Sr<sub>3</sub>Bi<sub>2</sub>Se<sub>6</sub> in R-3m, No. 166, Mg<sub>Bi</sub> defect by r2SCAN+rVV10, against HSE06's band edges => ionization energy of the deepest defect level, measured from the nearer band edge 0.11 eV, donor ionization energy 1.13 eV, ionisation energy of the Mg acceptor (E<sub>A</sub> − E<sub>VBM</sub>) 0.11 eV
Bi<sub>2</sub>Se<sub>2</sub>S in Pnma, No. 62, H<sub>i</sub> defect by r2SCAN+rVV10, against HSE06's band edges => ionization energy of the deepest defect level, measured from the nearer band edge 0.14 eV, donor ionization energy 0.14 eV, acceptor CTL w.r.t. VBM 1.40 eV, formation energy of H_i⁺ at the VBM -0.14 eV